Formula  Symmetry  Functional  Result
Mg5RhAu2  Pbam  r2SCAN  unscreened plasma energy of free electrons 4.81 eV; least unscreened plasma energy over polarisations 4.25 eV; lowest plasmon 10.42 eV; plasmonic quality −ε1/ε2 at 633 nm 0.83; sunlight absorbed by an opaque piece 27 %; daylight through a 10 nm film 26 %
Nb5Rh4Au  P4/mmm  r2SCAN  unscreened plasma energy of free electrons 5.98 eV; least unscreened plasma energy over polarisations 5.03 eV; lowest plasmon 10.24 eV; plasmonic quality −ε1/ε2 at 633 nm 0.11; sunlight absorbed by an opaque piece 33 %; daylight through a 10 nm film 15 %
La4SnBiSe2  P2/m  r2SCAN+rVV10  unscreened plasma energy of free electrons 2.99 eV; lowest plasmon 11.61 eV; sunlight absorbed by an opaque piece 64 %; daylight through a 10 nm film 42 %; width of hyperbolic range 0.00 eV; mean interband ε2 from 800 to 2500 nm 6.6
CaAgZn2Al2  P-3m1  r2SCAN  unscreened plasma energy of free electrons 6.12 eV; least unscreened plasma energy over polarisations 4.75 eV; lowest plasmon 13.03 eV; plasmonic quality −ε1/ε2 at 633 nm 0.24; sunlight absorbed by an opaque piece 34 %; daylight through a 10 nm film 21 %
Sr2Ru2Ge2C  C2/m  r2SCAN  unscreened plasma energy of free electrons 3.44 eV; least unscreened plasma energy over polarisations 2.17 eV; lowest plasmon 13.01 eV; sunlight absorbed by an opaque piece 54 %; daylight through a 10 nm film 34 %; width of hyperbolic range 0.00 eV
LaAuSi2  Cmcm  r2SCAN  unscreened plasma energy of free electrons 4.25 eV; least unscreened plasma energy over polarisations 3.87 eV; lowest plasmon 14.23 eV; sunlight absorbed by an opaque piece 42 %; daylight through a 10 nm film 21 %; width of hyperbolic range 0.00 eV
CaMg3Au2  Pmc2_1  r2SCAN  unscreened plasma energy of free electrons 5.18 eV; least unscreened plasma energy over polarisations 4.87 eV; lowest plasmon 9.51 eV; plasmonic quality −ε1/ε2 at 633 nm 0.95; sunlight absorbed by an opaque piece 24 %; daylight through a 10 nm film 29 %
Ca5Au5Zn2  C2/m  r2SCAN  unscreened plasma energy of free electrons 3.94 eV; least unscreened plasma energy over polarisations 3.53 eV; lowest plasmon 10.32 eV; plasmonic quality −ε1/ε2 at 633 nm 0.95; sunlight absorbed by an opaque piece 32 %; daylight through a 10 nm film 42 %